crystal & space group & method & result \\
\hline
Ba7Zn2In4Sn6Br2 & R-3m & r²SCAN+rVV10 & average volume per atom 33.9 Å3/atom \\
Ge2Si(102) slab & I4/mmm & r²SCAN & surface energy 0.99 J/m^2 \\
Mg2PBr & R-3m & r²SCAN & formation energy from the elements -1.08 eV per atom \\
CdI2-type SiS2 & - & HSE & theoretical VBM–CBM gap 2.18 eV \\
aluminum vanadium oxide (AlVO4) & I-4 & r²SCAN+U & mass per unit volume 1.94 g/cm3; energy relative to the most stable decomposition products 40 meV atom⁻¹ \\
Ti4Sb2S11 & P3 & the study of doping limits (r²SCAN+rVV10, against HSE06's band edges) & upper limit of the Fermi level under n-type doping, measured down from the CBM -0.70 eV \\
RuTlTeO6 & P-31c & r²SCAN & largest local moment 1.50 μ_B; magnetisation μ0M 0.00 T; FM stabilisation energy against the most favourable competing order -37 meV per magnetic atom \\
aluminum tantalum sulfide (Al2TaS6) & P-31m & r²SCAN+D4 & formation energy from the elements -0.97 eV per atom \\